DFT results

formula; symmetry; method; energy above hull [meV/atom]; cohesive energy [eV/atom]; density [g/cm³]; formation energy with spin-orbit coupling [eV/atom]
Ba₃Cl₂O₅Re; #63; r2SCAN meta-GGA; 0.0; 5.47; 5.34; -2.696